DFT results

With rev-vdW-DF2, we obtain for Mn2GeBr6 (P-31m) (P-31m order with 67% unlike pairs) a total magnetic moment per atom of 1.11 Bohr magnetons per atom.
With HSE, we obtain for Sn4Se3SC4N4F4 (Pm) ((001)-plane biaxial strain: -1.5%) a theoretical direct band gap of 3.638 eV.